{"formula": "Cu₆Ni", "sg": "R3̄", "xc": "WC", "density of electronic states g(E) within roughly 0.2 eV on either side of the Fermi level [states/eV per atom]": 0.380}
{"formula": "CoNb₂", "sg": "P3̄m1", "xc": "SCAN+rVV10", "density of electronic states g(E) within roughly 0.2 eV on either side of the Fermi level [states/eV per atom]": 0.755, "spin polarisation of the electronic states near the Fermi level [%]": 23.92, "max. atomic spin moment m_s [Bohr magnetons]": 1.624}
{"formula": "Pd₂Si", "sg": "P6̄2m", "case": "biaxially strained by +1% in the (101̄0) plane", "xc": "GGA-PBEsol", "density of electronic states g(E) within roughly 0.2 eV on either side of the Fermi level [states/eV per atom]": 0.209, "E(ε) − E(0) [meV/atom]": 1.548, "average in-plane normal stress (+ tensile, − compressive) [GPa]": 1.629}
{"formula": "LiK2F6", "sg": "P-62m", "xc": "PBEsol+D3(BJ)", "remark": "doubtful: a missing or small moment may come from starting with too little spin, or none", "density of electronic states g(E) within roughly 0.2 eV on either side of the Fermi level [states/eV per atom]": 1.874}
{"formula": "ordered GaSe₀.₂S₀.₈", "sg": "Immm", "xc": "r²SCAN", "density of electronic states g(E) within roughly 0.2 eV on either side of the Fermi level [states/eV per atom]": 0.392}
{"formula": "SrBiSeS", "sg": "R3m", "xc": "TPSS", "density of electronic states g(E) within roughly 0.2 eV on either side of the Fermi level [states/eV per atom]": 0.515, "mean carrier speed at the Fermi energy [10⁵ m/s]": 4.115}
{"formula": "CTe₂", "sg": "P3̄m1", "xc": "rSCAN", "density of electronic states g(E) within roughly 0.2 eV on either side of the Fermi level [states/eV per atom]": 0.598, "mean carrier speed at the Fermi energy [10⁵ m/s]": 7.047}
{"formula": "Sc3Zr2Co2", "sg": "C2/m", "case": "at 12 GPa", "xc": "r²SCAN", "density of electronic states g(E) within roughly 0.2 eV on either side of the Fermi level [states/eV per atom]": 0.945}